Simulation summary

Task: estimate the HSE06@PBE result for a neutral selenium-on-sulfur antisite defect (site 2 of 3) in Cd₃S₃SeZn (P3m1) (simulation box of 32 atoms).
Answer: computed largest energy gap near the Fermi level 1.950 eV and computed HOMO-LUMO energy gap ΔE_HL 1.950 eV

Measurements on the (110) surface of GaAs (F-43m) find a surface energy of 0.73 J/m² (single crystal, (110) face, indentation bend fracture).
Task: estimate the WC result for the zinc blende gallium arsenide(110) surface (film thickness 12.1 Å) (remark: doubtful: it includes the strain energy of another functional's geometry).
Answer: specific surface energy 0.68 J/m2

Q: What does LDA give for a 2D sheet of Br₆CdNi₂ (C2/m) (2 ML)?
A: The electron affinity (EA) is 5.61 eV.

Task: estimate the rev-vdW-DF2 result for a 2D sheet of CuO₂Sn (Cm) (1L nanosheet).
Answer: nearest-neighbor distance averaged over all atoms 1.962 angstrom, thickness between the outermost atoms 6.405 angstrom, lattice parameter along the a axis 4.201 angstrom and lattice parameter b 5.888 angstrom

Q: What does r²SCAN give for the B19 CdMg(110) surface (film thickness 4.1 Å)?
A: The WF is 3.66 eV.

Task: estimate the optB88-vdW result for SnPbSi3CGe4 (Cm).
Answer: electronic density of states near the Fermi level (within about 0.4 eV) 0.176 states/eV per atom

Q: What does MACE-MPA-0 (machine-learned potential) give for NaLi2N3C3O3 (Cm)?
A: The G_H is 6.62 GPa, the polycrystalline Young's modulus (Hill) is 18.32 GPa, the maximum zone-centre phonon frequency ω_max of the modelled cell is 2250 cm^-1, the energy relative to the composition-weighted average of NaNCO and LiNCO in their R3m forms is -1.037 meV per atom, the Poisson's ratio from the Hill-averaged bulk and shear moduli is 0.383 and the longitudinal wave velocity of the polycrystalline aggregate is 4.518 km/s.

Task: estimate the GGA-PBEsol result for the (100) surface of Ga3PAs2 (Imm2) (7.9 Å film).
Answer: nearest-neighbor distance averaged over all atoms 2.370 angstrom, geometric slab thickness excluding atomic radii 6.516 angstrom and shortest nearest-neighbor distance 2.325 angstrom